Computed values

Sr2AgAuBi2 [P-4m2, #115] (uniaxial strain ε = +2% along [100]) was studied in r2SCAN+D3(BJ), where its calculated band-gap energy equals 0.00 eV.

C28H24N2O4Te4 [P-1, #2] was studied in rVV10, where its formation energy per atom equals -0.11 eV atom⁻¹.

Within r2SCAN, Rh6PdCu [C2/m, #12] (biaxial ε∥ = +1.5%, (001) plane) is found to have a unit-cell parameter a of 8.608 angstrom, a unit cell dimension b of 11.55 angstrom, a lattice parameter c of 7.493 angstrom, a ρ_calc of 11.79 g/cm3, an average nearest-neighbor distance of 2.646 angstrom and a minimum first-shell distance around Pd of 2.676 angstrom.

LuZrInAl [P4mm, #99] was studied in r2SCAN, where its formation energy per atom equals -0.44 eV atom⁻¹.

TaPtSe4 [P2/m, #10] (under 2 GPa) was studied in r2SCAN, where its average DOS within approximately ±0.2 eV of the Fermi level equals 0.520 states/eV per atom.

Within HSE06, CdBiAsO5 [P-1] (remark: doubtful: the k-points may have missed a band edge, or a crossing of bands) is found to have a calculated band-gap energy of 4.40 eV.

Within r2SCAN, Pd3Se4 [C2/m] (-1.5% uniaxial strain along [100], other dimensions held) is found to have an average nearest-neighbor distance of 2.542 angstrom, a minimum first-shell distance around Pd of 2.527 angstrom and a distance from Pd to its farthest first-shell neighbor of 2.928 angstrom.

Within PET-OMat-S (machine-learned potential), Cs2PdS2 [Cmc21, #36] (biaxial ε∥ = -2.4%, (100) plane) is found to have an average volume per atom of 29.7 Å3/atom.

Within PBEsol, TaAs (tantalum monoarsenide) [Pnma, #62] is found to have a reflectance R at λ = 589 nm of 44.35 %, a RI at 589 nm of 3.514, a RI at 193 nm of 2.306 and an extinction coefficient k at 193 nm of 2.542.

W2TiS6 [P-6m2, #187] was studied in r2SCAN+rVV10, where its average DOS within approximately ±0.2 eV of the Fermi level equals 0.173 states/eV per atom.

KCoO2 [P63/mmc, #194] was studied in r2SCAN, where its formation energy per atom equals -1.44 eV atom⁻¹.

CdAt2 [P63mc] was studied in HSE06, where its calculated band-gap energy equals 2.15 eV.

CuInSn2O6 [R3, #146] was studied in r2SCAN, where its unit-cell parameter a equals 5.405 angstrom, its lattice parameter c equals 14.73 angstrom, its ρ_calc equals 6.839 g/cm3 and its average nearest-neighbor distance equals 2.047 angstrom.

Within HSE06+D3, C14H8S2 [P21/c, #14] (under 8 GPa) is found to have an electron band mass of 1.10 m_0.

InAlSb2 [R3m, #160] (biaxial ε∥ = +2%, (0001) plane) was studied in HSE06, where its calculated band-gap energy equals 0.81 eV.

NbMoAgAl5 [Pmm2] was studied in BEEF-vdW, where its calculated band-gap energy equals 0.00 eV.

Within LDA, K3Na2AuO2Te [P-4m2, #115] is found to have a calculated minimum vertical band gap of 1.611 eV.

TiRu4NiAl2 [R-3m, #166] was studied in PBEsol, where its average DOS within approximately ±0.2 eV of the Fermi level equals 0.655 states/eV per atom.

Within r2SCAN, Li4Tl2Al2Se3S5 [P1, #1] is found to have an electron band mass of 0.40 m_0.

Pt6GeSi2 [Cmcm] was studied in r2SCAN, where its formation energy per atom equals -0.66 eV atom⁻¹.

ZnInPTe [R3m, #160] was studied in r2SCAN, where its harmonic average of the effective mass of holes over crystal directions equals 0.196 m_0, its Voigt–Reuss–Hill shear modulus equals 29.15 GPa, its Hill-averaged Young's modulus equals 75.03 GPa, its stiffness matrix element C11 equals 106.3 GPa and its stiffness matrix element C12 equals 39.34 GPa.

Ga4N3P [R3m, #160] was studied in GFN1-xTB (tight binding), where its average volume per atom equals 15.5 Å3/atom.

Al4CO4 (aluminium tetraoxycarbide) [Cmc21, #36] (+2% biaxial strain parallel to (001), zero out-of-plane strain) was studied in LDA, where its calculated minimum vertical band gap equals 3.630 eV.

Within LDA, Sn3Ta2SSe9 [P3m1] is found to have an average DOS within approximately ±0.4 eV of the Fermi level of 0.293 states/eV per atom.